{"formula": "VRuNi2", "sg": "P4/mmm", "xc": "PBEsol", "elastic Debye temperature [K]": 539.9}
{"formula": "Mo₅Nb₃", "sg": "C2", "xc": "PBEsol", "lowest optical phonon at the zone centre (negative if imaginary) [cm⁻¹]": 171.7, "electron-phonon coupling constant λ": 0.263, "electrons' mean free path at 300 K [nm]": 16.44}